Simulation summary

| compound | system | theory | remark | change in oxygen K-edge X-ray absorption onset energy from that of the same atom without the defect [eV] | O K-edge absorption centroid shift relative to the same atom without the defect [eV] |
|---|---|---|---|---|---|
| low-density a-InGaZnO4 model with ρ = 5.24 g·cm⁻³ | O atom (neighbours Zn at 2.01 Å (which has 4 O), Zn at 2.01 Å (4 O), In at 2.15 Å (6 O), In at 2.24 Å (6 O); 2.38 Å from the defect) at an O vacancy (charge +2; the missing O was bonded to 2 In and 1 Zn; nearest metals In at 2.0 Å, In at 2.1 Å, Zn at 2.3 Å, Ga at 3.1 Å and Zn at 3.2 Å) | LAK with a full core hole on r2SCAN geometries | such values missed their lab check; a learned potential made the glass; includes a lasting rearrangement of the glass | -0.09 | -0.25 |